## rocksalt CrN (space group Fm-3m), Pd_{Cr}, 1 of 16 replaced
PBEsol+DMFT results
remark: not the ground state
max. long-lived d moment (PM state): 2.678 μ_B
largest instantaneous d-shell magnetic moment: 2.940 μ_B